| Compound | Space group | Case | Theory | Remark | Mean electron mass [m_e] |
|---|---|---|---|---|---|
| Ge2BiSbSe6 | R3 | - | r2SCAN+D3(BJ) | - | 0.14 |
| Mg5CaN4 | C2 | - | r2SCAN+D4 | - | 0.21 |
| PdK2F3Cl | Amm2 | - | HSE | - | 1.59 |
| GaHg2CuTe3S | P1 | - | HSE | - | 0.06 |
| Hf2CdCaO6 | Imm2 | - | GGA-PBEsol | - | 0.45 |
| FrAgCu2TeSe | C2/m | 2 + 2 superlattice | GGA-PBEsol | - | 0.46 |
| Zn3CaSSe3 | P3m1 | - | r2SCAN+D4 | - | 0.17 |
| AsSeBr | P2_1/m | - | vdW-DF3-opt2 | - | 0.23 |
| Ca2HFCl2 | P-4m2 | - | HSE12 | - | 0.55 |
| CdAt2 | R-3m | - | DFT-LDA | - | 0.11 |
| ScCuTe2 | P-421m | - | r²SCAN | - | 0.46 |
| W2Sr3O9 | R-3m | - | r2SCAN+D3(BJ) | - | 0.79 |
| B3N2P | Imm2 | - | AM05 | - | 0.28 |
| MgSr2S3 | P-3m1 | - | GGA-PBEsol | - | 0.42 |
| YAgS2 | P2/m | - | r2SCAN+D3(BJ) | doubtful | 0.82 |
| WAl6O12 | R-3 | - | PBEsol+SOC | doubtful | 7.23 |
| BiNaSeTe | R3m | - | GGA-PBEsol | - | 0.14 |
| GaInS2Te | Cc | - | GGA-PBEsol | - | 0.20 |
| ZrLaSbO6 | P312 | - | r²SCAN | - | 0.59 |
| AlPO2S2 | P1 | - | r²SCAN | - | 0.86 |
| Cs2CdCl3I | I4mm | - | GGA-PBEsol | - | 0.48 |
| Lu5YO9 | P31m | - | GGA-PBEsol | - | 0.41 |
| Ga2Cd2S5 | P-3m1 | - | r2SCAN+D3(BJ) | - | 0.20 |
| Ag3WO3F3 | R3 | - | TM | - | 0.59 |